Simulation summary

Formula  Symmetry  Method  E_form [eV/atom]
Li3InMn2O6  C2/m  PBE+U  -2.10